1. L12 Fe3Pt in Pm-3m, Ru substituting for Fe, 1 in 24: PBEsol+DMFT largest long-lived d-shell local moment in the paramagnetic state 2.041 μB, highest instantaneous on-site magnetic moment of the d electrons 2.516 μB
2. Ni3Pb in Pm-3m, No. 221: PBEsol+DMFT largest long-lived d-shell local moment in the paramagnetic state 0.102 μB, highest instantaneous on-site magnetic moment of the d electrons 0.984 μB, ratio of the quasiparticle effective mass to the band mass 1.724
3. TlCoCl3 in P63/mmc, No. 194: PBEsol+DMFT largest long-lived d-shell local moment in the paramagnetic state 2.868 μB, highest instantaneous on-site magnetic moment of the d electrons 2.893 μB
4. Ta2MnFe7Cd2 in Pm: PBEsol+DMFT largest long-lived d-shell local moment in the paramagnetic state 1.461 μB, highest instantaneous on-site magnetic moment of the d electrons 2.417 μB, ratio of the quasiparticle effective mass to the band mass 2.445
5. PtNiPb2O6 in R3, No. 146: PBEsol+DMFT (remark: not the ground state) largest long-lived d-shell local moment in the paramagnetic state 1.829 μB, highest instantaneous on-site magnetic moment of the d electrons 1.885 μB
6. A15 Nb3Si in Pm-3n, Bi substituting for Si, 25% Bi: PBEsol+DMFT largest long-lived d-shell local moment in the paramagnetic state 0.133 μB, highest instantaneous on-site magnetic moment of the d electrons 1.734 μB
7. NiAl2 in I4/mmm, No. 139, silicon-for-aluminum substitution (10-fold site), 1 out of 20: PBEsol+DMFT largest long-lived d-shell local moment in the paramagnetic state 0.035 μB, highest instantaneous on-site magnetic moment of the d electrons 0.938 μB
8. 211 MAX phase Nb2AlC: PBEsol+DMFT largest long-lived d-shell local moment in the paramagnetic state 0.063 μB, highest instantaneous on-site magnetic moment of the d electrons 1.695 μB